{"formula": "Nb₂CBi₂", "sg": "P-3m1, No. 164", "xc": "r²SCAN", "formation enthalpy [eV atom⁻¹]": -0.32}
{"formula": "CaHPO₄", "sg": "Cc, No. 9", "xc": "r²SCAN", "formation enthalpy [eV atom⁻¹]": -2.57, "observed": "CaHPO4 (P-1): formation enthalpy = -435.2 kcal/mol (298 K)"}
{"formula": "Tl₃BiO₃", "sg": "Cm, No. 8", "xc": "r²SCAN+rVV10", "formation enthalpy [eV atom⁻¹]": -0.84}
{"formula": "AcCo₂P₂", "sg": "I4/mmm, No. 139", "xc": "r²SCAN", "formation enthalpy [eV atom⁻¹]": -0.95}
{"formula": "Ti₂WAl₂C₄", "sg": "R-3m, No. 166", "xc": "r²SCAN", "formation enthalpy [eV atom⁻¹]": -0.46}
{"formula": "Na2ZrCl6", "sg": "R-3", "xc": "r²SCAN+rVV10", "formation enthalpy [eV atom⁻¹]": -2.18, "observed": "Na2ZrCl6 (P-3m1): formation enthalpy = -1835 kJ/mol (298 K)"}
{"formula": "TaSiSe", "sg": "P4/nmm, No. 129", "xc": "r²SCAN", "formation enthalpy [eV atom⁻¹]": -0.63}
{"formula": "LiPbF₃", "sg": "Amm2, No. 38", "xc": "r²SCAN", "formation enthalpy [eV atom⁻¹]": -2.79}